r²SCAN predicts that RbZn(HSeO3)2Br in P2/c (at 300 K) has a median group speed of heat-carrying modes in the direction of poorest heat conduction of 1.1 km s⁻¹ and a median lifetime of phonons carrying heat along the worst-conducting direction of 7.8 ps. r²SCAN gives LaRhAu2 in C2/c a principal EFG component V<sub>zz</sub> at the Au site of -26.9 ×10²¹ V/m², an asymmetry parameter η of the Au EFG tensor of 0.38, an abs(C<sub>Q</sub>) for Au of 356 MHz and a frequency of the uppermost Au NQR line of 182 MHz. r2SCAN+rVV10 shifted to the HSE06 gap predicts that RbGaHfSe<sub>3</sub> in P2<sub>1</sub>/m has an α<sub>direct</sub> at λ = 589 nm of 10 per μm. r2SCAN+rVV10 with HSE06 band edges predicts that the Y<sub>3</sub>TaO<sub>7</sub> (110)/GeSb<sub>2</sub>Te<sub>4</sub> (0001) heterojunction (remark: this method missed its lab check) has a conduction-band offset (Y<sub>3</sub>TaO<sub>7</sub> minus GeSb<sub>2</sub>Te<sub>4</sub>) of 1.88 eV. HSE predicts that a H interstitial in Al<sub>6</sub>Ge<sub>5</sub> in R-3c has an E(-/+) - E<sub>VBM</sub> of 0.54 eV and an E<sub>CBM</sub> - E(-/+) of 0.28 eV. r2SCAN + spin-orbit coupling gives V<sub>2</sub>Pd<sub>6</sub>Zn in Fmmm a V orbital moment for magnetization along the b axis of 0.024 μB and a local orbital moment on V for spin quantisation along the c axis of 0.020 μB. r²SCAN predicts that barium sulphate in Pnma (T/K = 300) has a four-phonon percentage of the total scattering rate of heat-carrying phonons of 20 and an off-diagonal contribution to lattice thermal conductivity in percent of 24. HSE predicts that Rb3CuHg2Cl9 in P-3m1 has a theoretical band gap of 1.1 eV. r²SCAN predicts that the 197Au Mössbauer parameters of NdAuGe in P6<sub>3</sub>mc has a gold quadrupole splitting Δ of 3.91 mm/s, a principal EFG component V<sub>zz</sub> at the Au site of 36.8 ×10²¹ V/m² and an asymmetry parameter η of the Au EFG tensor of 0.00. HSE06 + spin-orbit coupling predicts that ZrI2 in Pmn21 has a Seebeck coefficient along c at zero doping and T = 300 K of 1216 uV/K. r2SCAN+rVV10 gives Tl<sub>2</sub>MgHgCl<sub>6</sub> in P2<sub>1</sub>/c a principal EFG component V<sub>zz</sub> at the Hg site of 5.48 ×10²¹ V/m², an asymmetry parameter η of the Hg EFG tensor of 0.58, an abs(C<sub>Q</sub>) for Hg of 51.3 MHz and a frequency of the uppermost Hg NQR line of 27.0 MHz. r²SCAN predicts that Ba<sub>6</sub>PdPtAu in P-31c has an abs(C<sub>Q</sub>) for Au of 17.1 MHz and a frequency of the uppermost Au NQR line of 8.55 MHz. r²SCAN gives HfZrIr<sub>4</sub>Zn<sub>2</sub> in P4/mmm a principal EFG component V<sub>zz</sub> at the Ir site of 0.96 ×10²¹ V/m², an asymmetry parameter η of the Ir EFG tensor of 0.70, an abs(C<sub>Q</sub>) for Ir of 19.0 MHz and a frequency of the uppermost Ir NQR line of 10.2 MHz. r2SCAN + spin-orbit coupling gives holes in Bi3AsTe6 in R3m (remark: The undoped crystal's own electrons and holes change the coefficient by 10 μV/K or more up to 10¹⁹ per cm³ at 300 K, up to 10²⁰ at 600 K and up to 10²⁰ at 900 K, and the second set's often at heavier doping and lower temperature too. Those values, of which some even have their sign reversed, hang on the gap, and on giving electrons and holes the same relaxation time. r2SCAN usually makes a gap too narrow. HSE06 gives these bands a gap of 0.07 eV) a thermopower at 300 K for a doping level of 1e+21 cm⁻³ of 27 uV/K. r2SCAN+rVV10 gives La<sub>4</sub>IrSe<sub>3</sub> in Cmmm a principal EFG component V<sub>zz</sub> at the Ir site of 44.5 ×10²¹ V/m², an asymmetry parameter η of the Ir EFG tensor of 0.57, an abs(C<sub>Q</sub>) for Ir of 879 MHz and a frequency of the uppermost Ir NQR line of 462 MHz. r2SCAN + spin-orbit coupling predicts that NiSe in R3m has a local orbital moment on Ni for spin quantisation along the c axis of 0.029 μB and a nickel orbital moment m<sub>orb</sub> for S ∥ a of 0.037 μB. r2SCAN with HSE06 band edges gives La-site Gd in La<sub>6</sub>WO<sub>12</sub> in R-3 (under the most favorable growth conditions for the defect) (remark: further charges may be stable) an energy of defect formation with the Fermi level at the gap centre of 0.15 eV. r2SCAN + spin-orbit coupling predicts that La<sub>2</sub>Mg<sub>2</sub>Co<sub>15</sub> in R-3m has an anisotropy constant K of 1.56 MJ/m³, an anisotropy energy E<sub>ani</sub> of 0.17 meV per magnetic atom, a magnetic anisotropy field H<sub>K</sub> of 3.7 T, a magnetic hardness parameter √(K/(μ₀M_s²)) of 1.31 and a BH_max limit of 229 kJ/m³. r2SCAN+U predicts that HgIn2UI6 in P1 has a principal EFG component V<sub>zz</sub> at the Hg site of 1.94 ×10²¹ V/m², an asymmetry parameter η of the Hg EFG tensor of 0.56, an abs(C<sub>Q</sub>) for Hg of 18.1 MHz and a frequency of the uppermost Hg NQR line of 9.52 MHz. GW (G0W0@r2SCAN) gives Cu<sub>2</sub>ZnSiTeSe<sub>3</sub> in Cm a theoretical band gap of 1.4 eV. r²SCAN gives the 189Os Mössbauer parameters of Pb<sub>2</sub>OsO<sub>5</sub> in Immm an electric quadrupole interaction parameter eQV_zz for osmium of 4.82 mm/s, a principal EFG component V<sub>zz</sub> at the Os site of 6.77 ×10²¹ V/m² and an asymmetry parameter η of the Os EFG tensor of 0.69. r²SCAN predicts that Cu<sub>3</sub>Ti<sub>3</sub>NbO<sub>12</sub> in R-3 has a total density of states (TDOS) at E<sub>F</sub> of 0.15 per eV per atom and a band-structure Sommerfeld coefficient γ<sub>band</sub> of 6.8 mJ/(mol K²). r2SCAN+rVV10 gives a neutral In-site vacancy in Cu<sub>2</sub>In<sub>2</sub>Te<sub>3</sub>S in C2 (indium-rich environment) (remark: ends as Cu on In's site, 4.3 Å from a vacancy of Cu) a defect formation energy of 1.5 eV. r2SCAN with HSE06 band edges predicts that a Ge antisite on the Ta site in GeTa<sub>2</sub>O<sub>6</sub> in Cc (under growth conditions most conducive to the defect, on the 4a site at (0.16, 0.25, 0.37)) (remark: further charges may be stable) has an energy of defect formation with the Fermi level at the gap centre of 0.93 eV. r²SCAN gives the 193Ir Mössbauer parameters of Ir<sub>4</sub>InSn<sub>6</sub> in I-42m an iridium quadrupole splitting Δ of -0.77 mm/s, a principal EFG component V<sub>zz</sub> at the Ir site of -4.42 ×10²¹ V/m² and an asymmetry parameter η of the Ir EFG tensor of 0.92. r2SCAN + spin-orbit coupling gives MnFe2GaN in C2/m an anisotropy constant K of 0.21 MJ/m³ and an anisotropy energy E<sub>ani</sub> of 0.025 meV per magnetic atom. r2SCAN + spin-orbit coupling predicts that holes in epsilon-InSe in P-6m2 (remark: The undoped crystal's own electrons and holes change the coefficient by 10 μV/K or more up to 10¹⁸ per cm³ at 900 K, and the second set's often at heavier doping and lower temperature too. Those values hang on the gap, and on giving electrons and holes the same relaxation time. r2SCAN usually makes a gap too narrow. HSE06 gives these bands a gap of 1.13 eV) has a thermopower at 900 K for a doping level of 1e+21 cm⁻³ of 56 uV/K. r2SCAN + spin-orbit coupling gives holes in Bi<sub>2</sub>Sn<sub>4</sub>Se<sub>7</sub> in C2/m (remark: The undoped crystal's own electrons and holes change the coefficient by 10 μV/K or more up to 10²⁰ per cm³ at 300 K, up to 10²⁰ at 600 K and up to 10²¹ at 900 K, and the second set's often at heavier doping and lower temperature too. Those values, of which some even have their sign reversed, hang on the overlap, and on giving electrons and holes the same relaxation time. r2SCAN can close a real gap. HSE06 gives these bands no gap) a thermopower at 600 K for a doping level of 1e+20 cm⁻³ of -10 uV/K. r2SCAN+rVV10 gives a CuS (0001)/InGaN<sub>2</sub> (010) [wurtzite (10-10)] junction (remark: this method failed a lab check: work of separation) a work of separation W<sub>sep</sub> of 1.37 J m⁻². r²SCAN predicts that IrB in P-6m2 has a visible light transmission (VLT) through a 10 nm film of 26 %. r2SCAN + spin-orbit coupling gives electrons in nevskite (BiSe) in P-3m1 (remark: The undoped crystal's own electrons and holes change the coefficient by 10 μV/K or more up to 10²⁰ per cm³ at 300 K, up to 10²⁰ at 600 K and up to 10²⁰ at 900 K, and the second set's often at heavier doping and lower temperature too. Those values hang on the overlap, and on giving electrons and holes the same relaxation time. r2SCAN can close a real gap. HSE06 gives these bands no gap) a thermopower at 600 K for a doping level of 1e+21 cm⁻³ of -47 uV/K. r2SCAN + spin-orbit coupling predicts that NbNiZn<sub>2</sub> in I4/mmm has a local orbital moment on Nb for spin quantisation along the c axis of -0.001 μB and a niobium orbital moment m<sub>orb</sub> for S ∥ a of 0.002 μB.